Calculated properties

monoclinic Sr2UCu2S5 in C2/m, #12, (010) facet, 3.9 Å thick layer
functional: HSE12
total magnetic moment per atom: 0.2 Bohr magnetons per atom

trigonal TiMo2VS8 in P3m1, #156, selenium atom occupying a sulfur lattice site (site 2 of 8), sublattice concentration 1/24
functional: vdW-DF2
substitutional energy: 0.6 eV